First-principles data

compound; case; theory; remark; initial-state average ICOHP of the back bonds to Hf left unbroken, for surface O that gains 1 added H neighbours [eV]; mean ICOHP of the intact O–Hf back bonds after modification, for surface O bonded to 1 added H [eV]
rearranged bare monoclinic HfO₂(001) after adsorption of 8.5 HBr/nm²; 1.05 nm² cell; r²SCAN+rVV10; "a rebuilt layer, which a real surface needn't reach; from a provisional projection"; -5.67; -4.29